Relaxed structures from a DFT study of a free-standing (110) film of 4 cation layers cut from rutile (P42/mnm) TiO2; 2×1 cell, with 2 × (O replaced by 2 F) on each face per 38 Å² cell

They can include metastable forms, forms that only their symmetry keeps from distorting, and reference structures, such as a clean host or a free molecule. Many lattices were held, and may come from another functional. Learned potentials proposed many of the starting structures, and made any amorphous part.

A film (8 F, 28 O and 16 Ti atoms), relaxed in r2SCAN+rVV10:
52
Lattice="5.9013 0 0 0 6.4826 0 0 0 27.7" pbc="T T F"
F 2.947 6.474 7.043
F 5.898 6.474 7.015
F 2.948 3.237 7.748
F 5.899 3.237 7.746
Ti 2.95 6.465 8.789
Ti 5.9 6.466 8.759
O 1.469 1.283 8.942
O 4.426 1.283 8.941
O 1.47 5.188 8.944
O 4.427 5.188 8.944
Ti 1.473 3.222 9.074
Ti 4.426 3.222 9.073
O 2.949 3.234 10.238
O 5.899 3.234 10.239
O 2.948 0.001 10.936
O 5.898 0.001 10.93
Ti 1.462 6.481 12.108
Ti 4.437 6.481 12.11
O 1.473 1.976 12.227
O 4.423 1.976 12.227
O 1.473 4.508 12.221
O 4.422 4.508 12.221
Ti 2.949 3.242 12.363
Ti 5.899 3.239 12.371
O 2.947 0.001 13.473
O 5.897 0.001 13.488
O 2.947 3.249 14.226
O 5.898 3.249 14.228
Ti 2.944 0.011 15.296
Ti 5.894 0.01 15.391
O 1.476 1.27 15.491
O 4.414 1.27 15.49
O 1.477 5.229 15.495
O 4.415 5.229 15.496
Ti 1.471 3.254 15.599
Ti 4.414 3.254 15.599
O 2.945 3.248 16.764
O 5.896 3.249 16.769
F 2.945 0.012 17.432
O 5.895 0.011 17.491
O 1.482 4.537 18.747
O 4.407 4.537 18.747
Ti 1.348 0.01 18.813
Ti 4.541 0.01 18.816
O 1.482 1.967 18.752
O 4.408 1.967 18.752
Ti 2.945 3.251 18.936
Ti 5.895 3.252 18.904
F 2.945 0.01 19.95
O 5.896 0.009 19.979
F 2.946 3.258 20.685
F 5.897 3.257 20.651

A film (8 F, 28 O and 16 Ti atoms), relaxed in r2SCAN+rVV10:
52
Lattice="5.9013 0 0 0 6.4826 0 0 0 27.7" pbc="T T F"
F 5.898 6.466 7.013
F 2.947 6.466 7.067
O 2.947 3.233 7.724
F 5.898 3.232 7.752
Ti 2.946 6.473 8.816
Ti 5.897 6.473 8.76
Ti 1.592 3.232 8.888
Ti 4.302 3.233 8.888
O 1.456 1.275 8.954
O 4.436 1.275 8.954
O 1.456 5.188 8.959
O 4.437 5.188 8.959
O 2.947 3.23 10.211
F 5.898 3.229 10.27
O 2.948 6.475 10.942
O 5.899 6.476 10.94
Ti 1.46 6.472 12.107
Ti 4.441 6.472 12.11
O 1.467 1.971 12.211
O 4.43 1.971 12.211
O 1.466 4.496 12.207
O 4.429 4.495 12.207
Ti 2.95 3.231 12.307
Ti 0 3.232 12.407
O 2.948 6.474 13.473
O 5.898 6.474 13.49
O 2.947 3.239 14.209
O 5.898 3.238 14.227
Ti 2.949 6.479 15.293
Ti 5.9 6.479 15.392
O 1.478 1.259 15.488
O 4.416 1.26 15.488
O 1.479 5.217 15.493
O 4.417 5.217 15.493
Ti 1.49 3.237 15.59
Ti 4.41 3.237 15.593
O 2.948 3.238 16.76
O 5.899 3.238 16.758
F 2.948 0.005 17.429
O 5.899 0.005 17.488
O 1.488 1.96 18.747
O 4.408 1.96 18.747
O 1.487 4.53 18.739
O 4.408 4.53 18.74
Ti 1.353 0.004 18.811
Ti 4.544 0.004 18.811
Ti 2.942 3.246 18.94
Ti 5.893 3.246 18.884
F 2.949 0.002 19.948
O 5.899 0.002 19.975
F 5.9 3.252 20.633
F 2.949 3.255 20.687
